formula	case	functional	remark	log10 of the prefactor in s⁻¹ (including the zero-point term, 900 °C)
BPSG (Si28B6P4O75 model, Si:B:P = 14:3:2)	reaction Si-O + CH3OH → Si-OCH3 + H-O of one molecule with one Si-O bond, attack on Si bonded to 4 O, cleaving one typical 1.61 Å bond to O that bridges 2 Si at 137°	transition-state theory on r²SCAN+rVV10	not checked against measurements; the glass is a bond-switching model; the highest of 2 saddles; no tunnelling or back reaction	13.2